{"compound": "AlGaZn2", "space_group": "#12", "system": "+2.4% biaxial strain parallel to (001), zero out-of-plane strain", "method": "r²SCAN", "remark": "doubtful", "strain energy per atom [meV atom⁻¹]": 11.02}